DFT results

Task: estimate the ωB97M-V/SMD//B3LYP-D4 result for aqueous Si-Br scission on post-halogen-etch Si (Si(SiH$_{3}$)$_{3}$-Br cluster) with F⁻ as the attacking species (associative attack at 1 molar etchant, with 3 more water molecules included explicitly) (remark: this method missed its lab check; no saddle was found, so a constrained structure stands in for it).
Answer: electronic energy change from the isolated reactants to transition state 2 (Si-Br bond dissociation) -111.9 kJ/mol